With DD-PBE0 on HSE06 geometries, we obtain for a Ga-site vacancy in beta-Ga2O3 (charge 0, spin 1/2, on the Ga site with 4 O at a mean 1.84 Å, about C1 symmetry, nucleus: Ga with 5 O at 1.88 to 2.10 Å, 3.79 Å from the atom with the most spin) (remark: this charge is never the stable one; the isotropic part lacks core polarization) an isotropic hf interaction constant a of ⁶⁹Ga of -7.46 MHz and a dipolar hyperfine coupling T(⁶⁹Ga) (A∥ = A_iso + 2T) of 0.72 MHz.
Calculations on a Ga-site vacancy in GaAs (charge -1, spin 1, about C3v symmetry, nucleus: Ga with 4 As at 2.45 to 2.46 Å, 4.86 Å from the atom with the most spin, mean of 3 alike) with PBEsol on HSE06 geometries (remark: probably depends on the cell's size; the isotropic part lacks core polarization) yield an isotropic hf interaction constant a of ⁶⁹Ga of -5.01 MHz and a dipolar hyperfine coupling T(⁶⁹Ga) (A∥ = A_iso + 2T) of -0.13 MHz.
With HSE, we obtain for interstitial W in GaN (charge +3, spin 1/2, about Cs symmetry, nucleus: Ga with 3 N at 1.94 to 1.95 Å, 1 W at 2.40 Å and 5 Ga at 2.48 to 2.56 Å, part of the defect, 2.4 Å from the atom with the most spin) (remark: the isotropic part lacks core polarization) an isotropic hf interaction constant a of ⁶⁹Ga of -512 MHz and a dipolar hyperfine coupling T(⁶⁹Ga) (A∥ = A_iso + 2T) of -11.6 MHz.
Calculations on Hf on In's site next to a vacancy of Zn in InGaZnO4 [P2/m] (Ga and Zn ordered in rows, charge 0, spin 1/2, on the In site with 6 O at a mean 2.19 Å, about C1 symmetry, nucleus: Ga with 5 O at 1.87 to 2.18 Å, 1.89 Å from the atom with the most spin) with r²SCAN on HSE06 geometries (remark: this charge is never the stable one; the isotropic part lacks core polarization; in a test radical the isotropic part was over 25% off the all-electron value) yield an isotropic hf interaction constant a of ⁶⁹Ga of -99.0 MHz and a dipolar hyperfine coupling T(⁶⁹Ga) (A∥ = A_iso + 2T) of -1.22 MHz.